{"formula": "Ba1 In3 Zn1", "sg": "I-4m2", "xc": "HSE06", "ΔE_f [eV per atom]": -0.39}
{"formula": "Al2 As2 In1 Sb1", "sg": "Cm", "xc": "r²SCAN", "ρ [g/cm³]": 4.561, "avg. NN distance r_NN [Å]": 2.536, "cell parameter a [Å]": 18.43, "b-axis length [Å]": 4.226, "cell length c [Å]": 8.473, "lattice parameter β (conventional cell) [deg]": 103.7}
{"formula": "orthorhombic PtSi", "sg": "Pnma", "case": "+4.5% shear strain between [010] and [100]", "xc": "PET-MAD-S 1.6 (machine-learned potential)", "remark": "without LO-TO splitting", "highest-frequency Γ mode without LO–TO splitting [cm-1]": 384}
{"formula": "RuGa2", "sg": "Fddd", "case": "at 9 GPa", "xc": "r²SCAN", "maximum first-shell Ru–neighbour separation r_max [Å]": 2.692, "change in cell volume [%]": -4.431}